Simulation summary

Ni migration along the Ti-terminated Rh(111)/TiN(111) coincidence interface, matched at 16:13 surface cells, rotated by 13.9°, TiN strained by -0.4% and -0.4%
functional: PBEsol
remark: the same calculation in r2SCAN missed its lab check; an idealized interface; metastable, as the host can rebuild around the defect
Em of the Ni–vacancy complex on Rh sites, ∥ [-101]: 2.01 eV
Em of the Ni–vacancy complex on Rh sites, ∥ [1-21]: 2.01 eV